Simulation summary

Crystal, Symmetry, Case, Functional, Remark, Result
"TiN(100) surface, no adsorbates or surface termination groups", -, "reaction AlMe2(OiPr) → AlMe(OiPr)* + Me* (dissociative adsorption), surface cell area 1.16 nm²", r2SCAN+rVV10, its electronic state is in doubt, Al-C distance at the transition state (a bond that the reaction breaks) 3.34 Å; lower bound on the transition state's imaginary frequency 110 cm-1
zinc-blende boron arsenide, -, "Hᵢ defect, charge +1, Cs symmetry, local vibrational mode: the highest of 3, an asymmetric B-H-As stretch", r2SCAN, "rough, as the stretch pulls hard on its neighbours", isotope shift of the harmonic wavenumber (D in place of the defect's H) -657.8 cm-1; harmonic H/D wavenumber ratio (D in place of the defect's H) 1.396; isotope shift of the harmonic wavenumber (¹⁰B in place of ¹¹B at a B 1.26 Å from the defect's H) 2.4 cm-1
orthorhombic Ag₃Sn intermetallic, "Pmmn, No. 59", "D0ₐ-type (b < c < a), uniaxial tensile stress along [100]", r2SCAN, -, distance between the Ag-Ag neighbours that the load stretches most (at 0% tensile strain) 3.013 Å; distance between the Ag-Ag neighbours that the load stretches most (at 1% tensile strain) 3.043 Å; distance between the Ag-Ag neighbours that the load stretches most (at 2.5% tensile strain) 3.089 Å; distance between the Ag-Ag neighbours that the load stretches most (at 5% tensile strain) 3.166 Å; distance between the Ag-Ag neighbours that the load stretches most (at 7.5% tensile strain) 3.244 Å; distance between the Ag-Ag neighbours that the load stretches most (at 8.8% tensile strain) 3.284 Å
cubic osmium monosilicide, "Pm-3m, No. 221", "free-standing 0.44 nm diameter [111] nanowire, wire stoichiometry Os₃Si₃, 6 atoms in the 1D unit cell", RPBE on rescaled r2SCAN geometries, this method missed its lab check on elements' work functions, work function 4.45 eV